HSE06 predicts that a (110)-oriented surface of ruthenium iridium oxide (RuIrO4) (I41md) (d_slab = 8.9 Å) has a work function of 6.21 eV.